According to Eliashberg theory (on r²SCAN's linear response, with PBEsol's spin-orbit correction), Ta₅W (C2/m, #12) has a coherence length without defects in r2SCAN, with any correction for spin-orbit coupling of 106 nm, a product of λ and the phonons' mean square energy in r2SCAN, with any correction for spin-orbit coupling of 161 meV² and a logarithmic mean energy of the phonons that couple in r2SCAN, with any correction for spin-orbit coupling of 13.3 meV.
At the isotropic Eliashberg theory in r²SCAN level, B₂MoV (Amm2, #38) (spin-orbit: if heavy) shows a superconducting temperature by isotropic Eliashberg theory in r2SCAN, with any correction for spin-orbit coupling of 1.2 K.
According to r²SCAN+rVV10 with the gap of HSE06, with independent particles, CuN₂P (I4̄2d, #122) has a film's extinction coefficient k at 193 nm of 0.94 and a film's refractive index n at 193 nm of 2.62.
At the DD-r²SCANH with spin-orbit coupling level, BaLu2O4 (Pnma) shows an excess of the least direct gap over the band gap by DD-r2SCANH of 0.00 eV.
At the r²SCAN+rVV10 level, the (101̄7) face of GeSeSn₄Te₄ (R3m, #160) shows a surface energy of 0.4 J/m2.
According to r²SCAN+U, As₂F₂MgO₈V₂ (P1, #1) has a shear modulus of 29 GPa and a Young's modulus of 77 GPa.
At the a fit to the RPA's screening (on r²SCAN's bands) level, MgS (F-43m) shows an inverse range of the screening of 1.19 Å⁻¹.
At the r2SCAN level, Al₂COTi₄ (P3̄m1, #164) shows a bulk modulus of 155 GPa.
At the r2SCAN level, CaGe₂O₁₀SrTi₂ (P2₁, #4) shows a lattice thermal conductivity in its best direction at 300 K by the Boltzmann equation in r2SCAN of 3.72 W/(m K).
At the r2SCAN level, Si₄TaW (P4/mmm, #123) shows a density of 9.48 g/cm³, an energy above competing phases of 39 meV/atom, a cohesive energy of 6.11 eV/atom and a states at Fermi level of 0.18 per eV per atom.
At the r²SCAN+rVV10 level, BaMg2Bi2 (P-3m1) shows a scattering efficiency of the strongest Raman line above 50 cm⁻¹ of 2204.3 10⁻⁹ per cm and steradian, a scattering efficiency of all the Raman lines above 50 cm⁻¹, longitudinal ones aside of 4758.3 10⁻⁹ per cm and steradian, a share of the strongest Raman line in the spectrum's area of 46 % and a highest vibration at Γ, without the longitudinal shift of 233 cm⁻¹.
At the r²SCAN+U level, Ca2VO3 (C2/m) (temperature: 300, grain: 20) (remark: without scattering by spins) shows a lattice thermal conductivity in its best direction at 300 K by the Boltzmann equation in r2SCAN+U of 21.58 W/(m K), a mean lattice thermal conductivity with one isotope of each element at 300 K by the Boltzmann equation in r2SCAN+U of 20.62 W/(m K), a lattice thermal conductivity along a at 300 K by the Boltzmann equation in r2SCAN+U of 21.50 W/(m K), a lattice thermal conductivity along b at 300 K by the Boltzmann equation in r2SCAN+U of 19.78 W/(m K) and a lattice thermal conductivity along c at 300 K by the Boltzmann equation in r2SCAN+U of 20.13 W/(m K).
At the HSE06 level, MoNdO₄ (C2/c, #15) shows a density of 6.42 g/cm³ and an energy above competing phases of 0 meV/atom.
According to r²SCAN+rVV10, the (010) surface of Ga2GeO5 (P-1) has an ionization energy of 7.7 eV.
At the r²SCAN+rVV10 level, Cu₂S₂SnTe₂Zn (C2, #5) shows a density of 5.56 g/cm³, an energy above competing phases of 58 meV/atom and a cohesive energy of 3.45 eV/atom.
According to r²SCAN, Reuss's bound at 300 K, UCoNi (Imma) has a Reuss bulk modulus at 300 K by r2SCAN of 130.8 GPa.
According to an optimally tuned hybrid (PBE-based), CsSb2F7 (C2/c) has a tuned share of exact exchange at short range of 39.2 % and a spread of the Wannier function that it's tuned on of 0.59 Å².
At the r²SCAN+U level, MnZrO3 (R-3) (temperature: 300) (remark: without scattering by spins) shows a lattice thermal conductivity in its best direction at 300 K by the Boltzmann equation in r2SCAN+U of 6.79 W/(m K), a mean lattice thermal conductivity with one isotope of each element at 300 K by the Boltzmann equation in r2SCAN+U of 6.50 W/(m K), a lattice thermal conductivity along a at 300 K by the Boltzmann equation in r2SCAN+U of 6.79 W/(m K), a lattice thermal conductivity along b at 300 K by the Boltzmann equation in r2SCAN+U of 6.79 W/(m K) and a lattice thermal conductivity along c at 300 K by the Boltzmann equation in r2SCAN+U of 5.83 W/(m K).
At the strained cells' stresses (r²SCAN+rVV10) level, AgAlMg₂Se₄ (I4̄2m, #121) shows a longitudinal modulus, as AMSET was given it of 79 GPa.
At the r²SCAN+rVV10 level, the (112̄0) face of Bi₃S₆Y (R3̄, #148) shows an ionization energy of 5.6 eV.
According to r²SCAN+rVV10, P₂Se₆Sn₂ (P2₁/c, #14) has a bulk modulus of 25 GPa.
According to HSE06, rock-salt PbSe (Fm-3m) has a formation energy of -0.6 eV/atom. Experiment gives it a formation enthalpy of -102.9 kJ/mol (298 K).
At the r²SCAN, for the best-conducting or the mean polarisation level, CrB-type SiSr (remark: above a zero of ε1 at 0.70 eV that is too damped to count) shows an energy of the lowest plasmon for the best-conducting or the mean polarisation of 12.08 eV.
According to phonons alone in r²SCAN, at 300 K, InNi₂Y₂ (Cmmm, #65) has a mean free path of electrons at 300 K of 8.57 nm and a phonon-limited resistivity at 300 K in r2SCAN, with any correction for spin-orbit coupling of 17.48 μΩ cm.